Crystal  Method  r(Nb-O), leaving ligand, reactant geometry [Å]  Total Wiberg-Mayer bond index to the leaving ligand  Relaxed force constant of the breaking bond [N/m]  net charge on the dissociating ligand in the undissociated reactant from Bader analysis [e]  Electronic dissociation energy to unrelaxed fragments [kJ mol⁻¹]
gas-phase reaction NbF4(OiPr) → NbF4 + OiPr  PBE0-D3(BJ)  1.802  1.19  509  -0.43  493
gas-phase reaction NbF4(OEt) → NbF4 + OEt  PBE0-D3(BJ)  1.808  1.17  474  -0.44  479